Computed values

Sr2AuP (space group R3m)
functional: r2SCAN+D3(BJ)
calculated Eg^dir: 0.684 eV